{"formula": "trigonal In5GaP6", "sg": "P3m1", "case": "biaxial ε_∥ = -1%, (0001) plane", "xc": "DFT-r2SCAN", "energy relative to the unstrained cell [meV/atom]": 2.590, "mean in-plane stress, positive in tension [GPa]": -1.612}